First-principles data

Calculations on Ca and Zr co-doped wurtzite AlN (16.7% and 16.7% of cation sites, respectively) ((0001) film, biaxial strain ε = +3%, one Al₃₂Ca₈Zr₈N₄₈ quasirandom cell, no domain walls) with r²SCAN+rVV10 (remark: not checked against measurements) yield a 33 component of the piezoelectric stress tensor e of 2.55 C/m², a 31 component of the piezoelectric stress tensor e of -0.46 C/m², a 15 component of the piezoelectric stress tensor e of -0.12 C/m² and a thin-film piezoelectric stress constant e31,f (clamped) of -2.03 C/m².